First-principles data

Compound, Space group, Method, F c-axis RMS displacement at 298 K [Å], F RMS displacement ⊥ c at 298 K [Å]
Rb3(CO3)F, R-3c, r²SCAN, 0.147, 0.130